First-principles data

Crystal, Symmetry, System, Method, Remark, Result
RuCoSi4, R-3m, -, PBEsol, -, formation enthalpy -0.45 eV per atom
trigonal TiSnS4 (titanium tin sulfide), P3m1, -1.5% uniaxial deformation along [11-20], vdW-DF-C09, doubtful: the gap is so narrow that the bands may be inverted, harmonic mean of the directional hole effective masses 0.210 m0
monoclinic Sn2SiGeS4Se4, C2, -, SCAN, -, harmonic mean of the directional hole effective masses 0.813 m0
hexagonal TiSe (titanium selenide), P6_3/mmc, (0001)-plane biaxial strain: -2.4%, WC, -, density of states within about 0.2 eV of the Fermi energy 0.453 states/eV per atom
tetragonal intermetallic Cd4Sn3Pb, I-42m, -, PBE+D3, -, density of states within about 0.2 eV of the Fermi energy 0.563 states/eV per atom
trigonal GaAl2PAs2, P3m1, +0.75% uniaxial deformation along [0001], r²SCAN, -, harmonic mean of the directional hole effective masses 0.222 m0; E(ε) − E(0) 0.559 meV per atom; uniaxial normal stress (compression negative) 1.096 GPa
WMoO6, P4mm, -1.5% biaxial strain in the (001) plane, PBE, -, a-axis lattice constant 5.251 angstrom; calculated density 5.430 g cm⁻³; mean nearest-neighbour distance 1.808 angstrom; largest O–ligand distance in the first coordination shell 1.896 angstrom
Li2PbIn, P4/mmm, -, PBE, -, bulk modulus B 30 GPa